Calculations on Ca4ScGa5O13 (I-4) with CAM-B3LYP (remark: doubtful: it includes the strain energy of another functional's geometry) yield an alloy formation enthalpy from the I-43m parent compounds Ca4Sc6O13 and Ca4Ga6O13 of 3.996 meV atom⁻¹.